Simulation summary

Within DFT (r2SCAN), an Ir_i (q = 0) center in Ir1 Si2 (#225) (simulation box of 48 atoms) is found to have a near-Fermi-level density of states (DOS, window half-width ≈ 0.4 eV) of 0.291 states/eV per atom.
the Cl2 I1 Li3 (100) surface (#139) (9.7 Å thick film) was studied in hybrid DFT (HSE06) (remark: doubtful: the cell's symmetry or starting geometry may have kept it from a lower structure), where its calculated Eg (direct) equals 3.852 eV.
Within DFT (LDA), the (11-20) surface of Ge3Si (R3m) (6.0 Å film, hydrogen-capped) (remark: doubtful: it includes the strain energy of another functional's geometry) is found to have an excess energy per unit surface area vs. the bulk and free H2 molecules of 0.225 J/m².
Within DFT (LDA), a Vac_N (q = 0) center (site 2 of 4) in Al2 Ga1 N6 Sc3 (#146) (simulation box of 24 atoms) (remark: doubtful: the moment doesn't fit the electron count, so bands are partly filled on this k-mesh) is found to have a M_tot per cell of 0.629 Bohr magnetons and a maximum local spin moment of 0.160 Bohr magnetons.